Compound, Symmetry, Case, Functional, Remark, ΔEf [eV atom⁻¹], measured
3R-molybdenum(IV) sulfide, "R3m, No. 160", "sheet, number of layers: 1", MACE-MPA-0+D3(BJ) (machine-learned potential), -, -0.9, -
Sr3ZrHfTiO9, Amm2, -, GGA-PBEsol, doubtful: it includes the strain energy of another functional's geometry, -3.3, -
W2MoS6, Cm, -, PET-MAD-S 1.6+D3(BJ) (machine-learned potential), -, -1.0, -
Al1 As3 In5 P2 Sb1, "P1, No. 1", -, GGA-PBEsol, doubtful: it includes the strain energy of another functional's geometry, -0.2, -
ordered Hf0.25Zr0.75SiSe, "I4mm, No. 107", -, PET-OMAD-S+D3(BJ) (machine-learned potential), -, -1.2, -
diruthenium phosphide, "Fm-3m, No. 225", -, vdW-DF, doubtful: it includes the strain energy of another functional's geometry, -0.1, -
TiCr3Fe4S8, P-3m1, -, GGA-PBE, not the ground state; doubtful, -0.5, -
BaCu, P63/mmc, -, DFT-LDA, doubtful: it includes the strain energy of another functional's geometry, 0.1, -
Ni2SiGe, Pmc21, -, r²SCAN, doubtful: it includes the strain energy of another functional's geometry, -0.4, -
ordered In0.625Ga0.125Al0.25P0.75Sb0.25, "Fmm2, No. 42", -, GGA-PBEsol, -, -0.2, -
ilmenite zinc tin trioxide, -, -, PBE+D3(BJ), doubtful: it includes the strain energy of another functional's geometry, -1.6, -
titanium molybdenum telluride TiMoTe4, "Pmn21, No. 31", -, vdW-DF-cx, doubtful: it includes the strain energy of another functional's geometry, -0.4, -
lanthanum rhodium tin antimonide La3Rh3Sn2Sb, "Amm2, No. 38", -, GGA-PBE, -, -0.9, -
Na8 O10 Se1 Te1, "P1, No. 1", -, rSCAN, doubtful: it includes the strain energy of another functional's geometry, -1.6, -
Bi1 Li1 Nb1 O6 Sc1, "Pm, No. 6", -, GGA-PBE, doubtful: it includes the strain energy of another functional's geometry, -2.4, -
ordered Hf0.25Zr0.25Ti0.5O2, "I-4, No. 82", -, SevenNet-l3i5 (machine-learned potential), -, -3.2, -
ordered W0.6Mo0.4Si2, "C2/m, No. 12", -, GGA-PBEsol, -, -0.5, -
plumbous oxide, "P4/nmm, No. 129", "sheet, number of layers: 1", MACE-MPA-0 (machine-learned potential), doubtful: it includes the strain energy of another functional's geometry, -1.2, -
Sc2O3, R-3c, -, MACE-MPA-0+D3(BJ) (machine-learned potential), -, -3.8, Sc2O3 (Ia-3): formation enthalpy -1918.8 kJ/mol (298 K)
ilmenite-type MgGeO3, R-3, -, revPBE+D3, -, -2.2, MgGeO3 (phase not stated): formation enthalpy -1208.3 kJ/mol (298 K)
Sc3GaAl4N8, R-3m, -, GGA-PBEsol, doubtful: it includes the strain energy of another functional's geometry, -1.5, -
gamma-gallium monoselenide, "R3m, No. 160", -, r2SCAN+D3(BJ), doubtful: it includes the strain energy of another functional's geometry, -0.7, "GaSe (phase not stated): formation enthalpy -161.2 kJ/mol, or -0.8354 eV/atom"
Li2TaNbO6, R3, -, GGA-PBE, -, -2.6, -